First-principles data

Crystal  Case  Theory  Remark  Transition-state energy relative to the adsorbed reactant [eV]
formation of 2 SiH3* from Si2H6* on Mo(110) at a precoverage of 2.9 (CH3)3CN nm⁻²  supercell area of 1.75 nm²  r2SCAN+rVV10//rev-vdW-DF2  the same calculation in rev-vdW-DF2 missed its lab check on clean surfaces' barriers; it may split as it lands; the path may rise further; only an estimate, as no saddle converged  0.22